Calculated properties

compound  symmetry  method  remark  enthalpy of mixing ΔH_mix from the Pm-3m end members SrPb₃ and CaPb₃ [meV per atom]
Sr3CaPb12  Im-3m  DFT-PBEsol  doubtful: it includes the strain energy of another functional's geometry  0.468
ordered Sr₀.₅Ca₀.₅Pb₃  P4/mmm  PET-OMAD-S (machine-learned potential)  -  -0.519